- InGa3Al2As2Sb4 in P1, #1, +2% [010] uniaxial strain: HSE06 longest distance from Ga to its first shell of neighbours 2.706 Å, mean transverse strain -0.591 %